Computed values

1. cubic In2O3, nearest-neighbor v_In–Zr_In pair, charge -1, spin 1/2, on the In site with 6 O at a mean 2.18 Å and the In site with 6 O at a mean 2.19 Å, about C1 symmetry, nucleus: In with 6 O at 2.12 to 2.22 Å, 2.16 Å from the atom with the most spin: DFT-HSE06 (remark: this charge is never the stable one; the isotropic part lacks core polarization) smallest-magnitude principal component of the indium-115 hyperfine interaction -116 MHz, intermediate-magnitude principal value of the ¹¹⁵In hyperfine tensor -120 MHz, ¹¹⁵In HFC tensor principal value of greatest magnitude -124 MHz
2. monoclinic HfO2 (space group P21/c), F on O's site next to In on Hf's site, charge -1, spin 1/2, on the O site with 3 Hf at a mean 2.08 Å, about C1 symmetry, nucleus: In with 6 O at 2.16 to 2.41 Å and 1 F at 2.28 Å, part of the defect and with the most spin: DFT-HSE06 (remark: this charge is never the stable one; the isotropic part lacks core polarization) smallest-magnitude principal component of the indium-115 hyperfine interaction 12950 MHz, intermediate-magnitude principal value of the ¹¹⁵In hyperfine tensor 12951 MHz, ¹¹⁵In HFC tensor principal value of greatest magnitude 12988 MHz
3. InGaZnO4 (space group No. 10), vanadium on the gallium site, Ga and Zn ordered in rows, charge 0, spin 1, about Cs symmetry, nucleus: In with 6 O at 2.16 to 2.23 Å, 3.64 Å from the atom with the most spin: DFT-HSE06 (remark: the isotropic part lacks core polarization) smallest-magnitude principal component of the indium-115 hyperfine interaction 17.9 MHz, intermediate-magnitude principal value of the ¹¹⁵In hyperfine tensor 18.0 MHz, ¹¹⁵In HFC tensor principal value of greatest magnitude 20.4 MHz
4. cubic InP (space group No. 216), nearest-neighbor O_P–N_P pair, charge 0, spin 1/2, about Cs symmetry, nucleus: In with 1 N at 2.25 Å and 2 P at 2.63 Å, with the most spin: DFT-HSE06 (remark: the isotropic part lacks core polarization) smallest-magnitude principal component of the indium-115 hyperfine interaction 3340 MHz, intermediate-magnitude principal value of the ¹¹⁵In hyperfine tensor 3351 MHz, ¹¹⁵In HFC tensor principal value of greatest magnitude 3593 MHz